Calculated properties

Calculations on an ordered monolayer of the carboxylic acid C12H25NO2 (R-COOH → RCOO* + ½ H2, R = 11-aminoundecyl) on bare TiN(100) surface (molecules packed at 3.2 per nm², 2 to a cell) with rev-vdW-DF2 (remark: this kind of calculation missed its lab check) yield a monolayer thickness (top atom of the uncoated surface to top atom of the molecules, excluding H) of 11.2 Å.
With rev-vdW-DF2, we obtain for an ordered monolayer of the phosphonic acid C10H6F17O3P (R-PO(OH)2 → RPO3H* + H*, R = 1H,1H,2H,2H-perfluorodecyl, H* on a surface anion) on bare GaN(101̄0) surface (molecules packed at 2.03 per nm², 1 to a cell) (remark: this kind of calculation missed its lab check; protons moved, so the layer isn't quite the equation's product) a monolayer thickness (top atom of the uncoated surface to top atom of the molecules, excluding H) of 10.8 Å.
With rev-vdW-DF2, we obtain for an ordered monolayer of the phosphonic acid C10H6F17O3P (R-PO(OH)2 → RPO3H* + ½ H2, R = 1H,1H,2H,2H-perfluorodecyl) on unmodified palladium (111) (molecules packed at 2.54 per nm², 1 to a cell) (remark: this kind of calculation missed its lab check; r2SCAN+rVV10's magnetism here may be an artefact; without spin, though the layer may be magnetic) a monolayer thickness (top atom of the uncoated surface to top atom of the molecules, excluding H) of 12.0 Å.
Calculations on an ordered monolayer of the carboxylic acid C12H24O3 (R-COOH → RCOO* + ½ H2, R = 11-hydroxyundecyl) on unmodified rhodium (111) (molecules packed at 4.6 per nm², 2 to a cell) with rev-vdW-DF2 (remark: this kind of calculation missed its lab check) yield a monolayer thickness (top atom of the uncoated surface to top atom of the molecules, excluding H) of 14.7 Å.